[r²SCAN+rVV10] EtOH adsorbed on bare amorphous InGaZnO4, coverage 0.86 per nm², intact (remark: one small patch, and a learned potential made the glass): Bader charge on the adsorbate (net, positive for electron loss) = 0.04 e, E_vac(after adsorption) − E_vac(before adsorption) = -0.80 eV
[r2SCAN meta-GGA] a-In-Ga-Zn-O (In:Ga:Zn = 1:2:1) containing an H_i defect, charge -1, as a hydroxyl whose O is bonded to Ga at 2.15 Å, In at 2.19 Å, In at 2.27 Å, with the next O 2.32 Å from H (remark: a learned potential made the glass; this method's wavenumbers just missed their lab check): harmonic O–H bond-stretching wavenumber = 3693 cm-1, d(O–H) = 0.969 Å, QTAIM charge of H = 0.59 e
[r²SCAN with half a core hole] amorphous In-Ga-Zn oxide (In:Ga:Zn = 2:1:1), O atom (neighbours Ga at 1.89 Å (which has 4 O), In at 2.11 Å (6 O), Zn at 2.14 Å (4 O), In at 2.25 Å (6 O); 3.95 Å from the defect) at an O vacancy (charge +2; the missing O was bonded to 2 In, 1 Ga and 1 Zn; nearest metals Zn at 2.2 Å, Ga at 2.4 Å, In at 2.4 Å, In at 2.6 Å and Zn at 3.5 Å) (remark: such values missed their lab check; a learned potential made the glass): chemical shift of the O K absorption edge onset vs. the same atom with the defect absent = 0.27 eV, centre-of-gravity shift of the O K-edge absorption spectrum with respect to the same atom in the defect-free cell = 0.04 eV
[PBEsol on HSE06 geometries] Si2N2O in Cmc21, C on N's site next to a vacancy of N, charge +3, spin 1/2, about C1 symmetry, nucleus: Si with 1 O at 1.62 Å, 2 N at 1.70 to 1.73 Å and 1 C at 1.85 Å, 1.85 Å from the atom with the most spin (remark: the isotropic part lacks core polarization): ²⁹Si Fermi contact term = 23.9 MHz, anisotropic HF interaction constant b for ²⁹Si (defined by A∥ = a + 2b) = -0.38 MHz
[ωB97X-D3(BJ)] gaseous W(CO)5(OH2), name: aquapentacarbonyltungsten: zero-point energy = 1.795 eV
[transition-state theory on r²SCAN+rVV10] amorphous phase of MgSiO3, reaction Si-O + H2O → Si-OH + H-O of one molecule with one Si-O bond, at one 1.71 Å bond picked for a low product, with the attacked Si bonded to 4 O, and the leaving O to 2 Si and 1 Mg at angles of 112° and 112° to the bond (remark: not checked against measurements; a learned potential made the glass; other bonds change too; the search is unsure in glasses with a metal; counted from a lower form of the glass; no tunnelling or back reaction): log10 of the reaction rate per bond in s⁻¹ at 400 °C, in equilibrium with the gas at 1 bar = -10.1, log10 of the reaction rate per bond in s⁻¹ at 900 °C, in equilibrium with the gas at 1 bar = -3.7
[r²SCAN-D4//ωB97X-D3(BJ)] gaseous CH2SiH3, name: silylmethyl radical (remark: not checked against measurements): vertical ionization energy = 9.49 eV, first adiabatic ionization energy (cation relaxes to a rearranged structure) = 7.15 eV, vertical first electron affinity = 0.54 eV, vertical detachment energy (VDE) of the anion = 1.12 eV
[r²SCAN+rVV10//rev-vdW-DF2] CH3N adsorbate on Mo3Si(110), Si-terminated (remark: the same calculation in rev-vdW-DF2 missed its lab check): ΔE_f (vs. CH4(g), NH3(g), H2(g)) = 0.59 eV